Calculated properties

Compound; Symmetry; Case; Theory; Result
In6PAs4Sb; Pm; +2% biaxial strain in the (001) plane; r²SCAN; "longest distance from As to its first shell of neighbours 2.732 Å; strain normal to the (001) plane -1.152 %"
Sn2AsBr; Amm2; -3% uniaxial strain along [100]; rev-vdW-DF2; "longest distance from As to its first shell of neighbours 2.649 Å; mean transverse strain 0.955 %"